Formula, Symmetry, Theory, Remark, Formation energy referenced to the Cm phases of GaAl2P2As and GaIn2P2As [meV per atom]
GaAlInP2As, #8, LAK, doubtful: it includes the strain energy of another functional's geometry, 17.82